Computed values

ordered GaP0.25As0.75 (space group P-4m2, no. 115), on the lattice of In4PAs3 / r2SCAN meta-GGA / mean nearest-neighbour distance 2.616 angstrom / average distance from the Ga site to its 4 nearest neighbors 2.623 angstrom
Mg2S2Se3Zn3 (space group Cm, no. 8) / MACE-MPA-0+D3(BJ) (machine-learned potential) / B_0 62 GPa
BNiRh2Sc (space group P4/mmm, no. 123), +3% biaxial strain in the (110) plane, other dimensions held / TPSS / calculated bandgap energy 0.00 eV
B4V (space group Immm, no. 71) / r2SCAN meta-GGA (remark: without LO-TO splitting) / ω_max(Γ) 876 cm-1
Cd3S3Se2Zn2 (space group R3m, no. 160) / MACE-MPA-0 (machine-learned potential) / cell volume per atom 25.2 Å³ per atom
PRu2SiSr (space group I4mm, no. 107) / PET-OMat-S (machine-learned potential) / cell volume per atom 18.2 Å³ per atom
Rb4PI (space group R-3m) / LAK / density of states within about 0.2 eV of the Fermi energy 0.491 states/eV per atom
MoPt3 (space group R-3m) / HSE06 hybrid DFT / cell volume per atom 15.1 Å³ per atom
CoNiCu4 (space group P2/m) / PBEsol+DMFT / long-time d-shell moment in the paramagnet (maximum over sites) 1.167 Bohr magnetons / largest instantaneous d-electron local moment 1.684 Bohr magnetons / quasiparticle mass enhancement 1/Z 2.965
BeS3Zn2 (space group Imm2, no. 44), at 3 GPa / r2SCAN meta-GGA / total (electronic + ionic) dielectric constant 7.9
BIr (space group P-6m2, no. 187) / HSE06 hybrid DFT / calculated bandgap energy 0.00 eV
YPdGe2 (space group R-3m) / rSCAN / calculated bandgap energy 0.00 eV
BaLaPd2 (space group P4/mmm) / WC / density of states within about 0.2 eV of the Fermi energy 0.560 states/eV per atom / avg. Fermi velocity v_F 4.616 10⁵ m/s
AuBi4In3 (space group I-42m, no. 121) / vdW-DF (remark: without LO-TO splitting) / ω_max(Γ) 126 cm-1
Fr2AgAsCl6 (space group Fm-3m), +2.4% biaxial strain in the (001) plane, other dimensions held / r2SCAN meta-GGA / mean nearest-neighbour distance 2.802 angstrom / minimum first-shell coordination distance d_min of Ag 2.711 angstrom / longest center-to-vertex distance in the Ag coordination polyhedron 2.839 angstrom
TiNi5P (space group P4/mmm) / r2SCAN meta-GGA (remark: without LO-TO splitting) / ω_max(Γ) 387 cm-1
AlBN2 (space group R3m, no. 160), at 1.5 GPa / AM05 / cell volume per atom 8.1 Å³ per atom
Au2Nb (space group I4/mmm, no. 139) / DFT (PBEsol) / density of states within about 0.2 eV of the Fermi energy 0.605 states/eV per atom / avg. Fermi velocity v_F 6.995 10⁵ m/s / shear modulus (VRH average) 52.99 GPa / isotropic Young's modulus in the Voigt–Reuss–Hill (VRH) scheme 145.3 GPa / C11 232.5 GPa / C12 156.5 GPa
CsIr3Rb2S6 (space group Cm, no. 8), +1% biaxial strain in the (001) plane / MS-B86bl / calculated bandgap energy 1.47 eV
Ga2Mg2O5 (space group R3m, no. 160) / r2SCAN meta-GGA (remark: doubtful) / direction-averaged hole mass m_h (harmonic mean) 2.945 m_e
Cu2MnS2Se2Ti (space group Fmm2, no. 42) / DFT (PBEsol) (remark: not the ground state) / B_0 77 GPa
Hf3CO2 (space group Immm), +2% biaxial strain in the (001) plane / HISS+SOC / density of states within about 0.2 eV of the Fermi energy 0.235 states/eV per atom / E_strain 12.45 meV/atom / mean in-plane stress (negative in compression) 7.788 GPa
CaMg2O8Sb2 (space group P-3, no. 147) / r2SCAN meta-GGA (remark: doubtful) / direction-averaged hole mass m_h (harmonic mean) 5.596 m_e
WSi3C4 (space group Amm2) / r2SCAN meta-GGA / formation energy 0.12 eV atom⁻¹